{"compound": "Fe1 Ga8 Lu2", "space_group": "P4/mmm", "method": "r2SCAN meta-GGA", "electrons per atom (filled shells, Ga 4s)": 1.1, "band centre from the Fermi level (filled shells, Ga 4s) [eV]": -6.59, "electrons per atom (filled shells, Ga 4p)": 2.0, "band centre from the Fermi level (filled shells, Ga 4p) [eV]": -3.78}
{"compound": "Al3 Cr1 Ru4", "space_group": "P4/mmm", "method": "r2SCAN meta-GGA", "largest spin moment within a sphere [μB]": 1.95}
{"compound": "NbFe2B", "space_group": "Cmcm", "method": "r2SCAN meta-GGA", "elastic constant (C44) [GPa]": 146, "elastic constant (C55) [GPa]": 175, "elastic constant (C66) [GPa]": 175}
{"compound": "TbFe(CN)6·4H2O", "space_group": "Cmcm", "method": "r2SCAN+rVV10", "net moment without 4f moments [μB per formula unit]": 0.00}
{"compound": "Ho2 La1 Rb3 Se6", "space_group": "C2/m", "method": "r2SCAN+rVV10", "volume [Å³/atom]": 31.0}
{"compound": "Cu3 Ir1 Sn4 Sr2", "space_group": "P-4m2", "method": "r2SCAN meta-GGA", "interband ε2 (3 eV)": 8.4, "interband ε2 (5 eV)": 7.1}
{"compound": "Cu1 I1 Mn1 O6", "space_group": "P42nm", "method": "r2SCAN meta-GGA", "largest spin moment within a sphere [μB]": 3.19, "mean spin splitting in the top 1 eV of filled states [eV]": 0.046, "mean spin splitting in the bottom 1 eV of empty states [eV]": 0.063, "best other order less best altermagnet [meV per magnetic atom]": 9.9}
{"compound": "Cs2 Ge2 O7 Sn2", "space_group": "P-3m1", "method": "r2SCAN meta-GGA", "hole mass (in the ab plane) [m_e]": 3.4, "hole mass (along c) [m_e]": 8.3}
{"compound": "In2 Rh5 Zr1", "space_group": "I4/mmm", "method": "r2SCAN meta-GGA", "energy of formation [eV/atom]": -0.54}
{"compound": "Co1 Ti4 Zn1", "space_group": "P4/mmm", "method": "r2SCAN meta-GGA", "absorption of a small sphere in water (400 to 700 nm) [μm²/μm³]": 13, "absorption of a small sphere in water (700 to 1350 nm) [μm²/μm³]": 4.1}
{"compound": "Al1 O12 P2 S1 Ta1", "space_group": "Cc", "method": "r2SCAN meta-GGA", "electron density of states mass [m_e]": 5.0, "effective density of conduction states at 300 K [per cm³]": 2.8e+20, "distance to the next conduction band [eV]": 0.09, "hole mass [m_e]": 4.0, "hole density of states mass [m_e]": 6.6, "effective density of valence states at 300 K [per cm³]": 4.2e+20}
{"compound": "As2 Bi3 Sc6 Te1", "space_group": "C2/m", "method": "r2SCAN meta-GGA", "mean Bader charge (Sc) [e]": 1.59, "mean Bader charge (Bi) [e]": -1.50, "mean Bader charge (As) [e]": -1.83, "mean Bader charge (Te) [e]": -1.37}
{"compound": "O7 Pt2 Sr2", "space_group": "Fd-3m", "method": "r2SCAN meta-GGA", "states at the Fermi level [per eV per atom]": 0.22}
{"compound": "Pd1 Rh1 Sn4", "space_group": "P4/mmm", "method": "r2SCAN meta-GGA", "energy of formation [eV/atom]": -0.37}
{"compound": "Ba3Rh(BO3)3", "space_group": "R-3", "method": "r2SCAN meta-GGA", "electron mass (in the ab plane) [m_e]": 15, "electron mass (along c) [m_e]": 2.5}
{"compound": "Ca1 Sb2 Zn2", "space_group": "P-3m1", "method": "r2SCAN+rVV10", "mean Bader basin volume (Ca) [Å³]": 14.9, "mean Bader basin volume (Zn) [Å³]": 17.3, "mean Bader basin volume (Sb) [Å³]": 38.0}